crystal; case; functional; remark; result
interstitial Ti in amorphous HfO2; charge +1 e, most stable site in each amorphous cell, cell-averaged; DFT (r2SCAN); "a learned potential made the glass; an electronic state is unsure; charge or spin leaves the guest in some cells"; "Bader charge of Ti 1.54 e; spin moment of the whole cell (N↑ − N↓) 1.5 μB"
bare C54-TiSi2(001); "surface Ti atom (bonded to 7 Si, and to N of the adsorbate; 0.1 Å above the adsorbate-free surface's top heavy atom) beside reacted Ti(NEtMe)4 (split into C9H24N3Ti (on Si and Ti) and C3H8N (on Ti)), coverage 0.64 per nm²"; r2SCAN on r2SCAN+rVV10 geometries; "the thin slab distorts; the surface is metastable, as it has a lower form; other products may be lower"; "ground-state Bader charge of Ti 1.35 e; Bader charge on Ti in the core-hole state, including the charge of the hole 0.94 e"